Calculated properties

Q: What does r²SCAN+SOC give for a Zn_Nb center in A15 Nb3Pt (Pm-3n) (1 in 24)?
A: The N(E) within ~0.4 eV of E_F is 0.901 states/eV per atom.